formula	symmetry	case	method	remark	result	measured
Hg2Zn4S3Se3	P3m1	-	DFT (r2SCAN)	-	hole eff. mass (directional harmonic avg.) 0.301 m0	-
C6H10O6	C2	under 6 GPa	r2SCAN+D4	-	hole eff. mass (directional harmonic avg.) 1.881 m0	-
MgGeAs2	I-42d	at 2 GPa	WC	-	hole eff. mass (directional harmonic avg.) 0.136 m0	-
ScZrTaO6	P-31c	fixed ScTiTaO6 cell	DFT (PBEsol)	-	hole eff. mass (directional harmonic avg.) 1.082 m0; shear modulus (VRH average) 92.69 GPa; Young's modulus (Voigt–Reuss–Hill average) 245.7 GPa; c11 416.4 GPa; c12 242.5 GPa	-
YTaO4	Cmc2_1	-	DFT (r2SCAN)	doubtful	hole eff. mass (directional harmonic avg.) 2.113 m0	-
ordered Si0.5Sn0.5	P3m1	-	GLLB-SC	-	hole eff. mass (directional harmonic avg.) 0.132 m0	-
C6H6N2O2Te	P-1	at 2 GPa	HSE06+D3(BJ)	doubtful	hole eff. mass (directional harmonic avg.) 1.793 m0	-
IrInF6	R-3m	-	DFT (PBEsol)	doubtful	hole eff. mass (directional harmonic avg.) 9.120 m0	-
Ga4Al3Sb2As5	R3m	-	DFT (r2SCAN)	doubtful: the gap is so narrow that the bands may be inverted	hole eff. mass (directional harmonic avg.) 0.186 m0	-
C16H15	P-1	-	optB88-vdW	doubtful	hole eff. mass (directional harmonic avg.) 2.050 m0	-
wurtzite ZnO	-	biaxially strained by -1.2% in the (10-10) plane	DFT (r2SCAN)	-	hole eff. mass (directional harmonic avg.) 0.577 m0; elastic strain energy 1.836 meV per atom; mean in-plane stress σ_∥ (positive = tensile) -2.278 GPa	unstrained ZnO (wurtzite, P63mc): hole mass = 0.59 m_e
MgGa2Te4	Aem2	-	DFT (r2SCAN)	-	hole eff. mass (directional harmonic avg.) 0.336 m0; median optical transition energy 4.465 eV; E − E(I-42m ordering) -9.850 meV per atom	-
CsNaBr2	P4/nmm	on the lattice of CsAgBr2	mTASK	-	hole eff. mass (directional harmonic avg.) 1.265 m0	-
Cd2Hg2Zn4SeS7	Pm	+3% shear strain between [010] and [001]	DFT (r2SCAN)	-	hole eff. mass (directional harmonic avg.) 0.356 m0; elastic strain energy 1.092 meV per atom; σ_shear 0.497 GPa	-
ordered CdHf0.5Zr0.5N2	P2/m	-	HISS+SOC	doubtful	hole eff. mass (directional harmonic avg.) 0.560 m0	-
Ca3Sc3Ge2TaO14	P321	fixed Ca3Sc3Si2TaO14 cell	DFT (r2SCAN)	-	hole eff. mass (directional harmonic avg.) 1.981 m0	-